Computed values

* orthorhombic BaCuPo2O7 in Ama2, orthorhombic: r2SCAN electron density of states mass 3.4 m_e, effective density of conduction states at 300 K 1.6e+20 per cm³, distance to the next conduction band of its spin 0.47 eV, hole mass 1.6 m_e, hole density of states mass 4.5 m_e, effective density of valence states at 300 K 2.4e+20 per cm³
* orthorhombic Ba3Pt4Sn4 in Immm, orthorhombic: r2SCAN nearest neighbours (Pt–Sn) 2.68 Å, nearest neighbours (Ba–Pt) 3.47 Å
* rhombohedral Tl3AsSe3 in R3m, rhombohedral: r²SCAN+rVV10 mean electron mass 0.33 electron masses
* CuZnF4 in I-4: r2SCAN electron mass (in the ab plane) 42 m_e